Computed values

K3GaSe3 (P21/c), neutral vacant Ga site / r2SCAN / total magnetic moment change ΔM upon vacancy formation 1 μB
TaNbSe (P4/nmm) / r2SCAN+D4 / mean atomic volume 19.0 Å³/atom
Rb4Mn3F10 (I4/mmm) / r2SCAN+U / elongation of the Wulff shape 1 / flatness of the crystal's equilibrium form 2.22 / proportion of the equilibrium particle surface occupied by the dominant facet type 55 % / weighted surface energy γ̄ (Wulff shape) 0.31 J/m^2 / 5 nm particle formation energy -2.979 eV per atom / sphericity of the Wulff shape 0.77
CaSc5Pd6 (010) surface (Cmmm) / r2SCAN / surface energy 1.06 J/m^2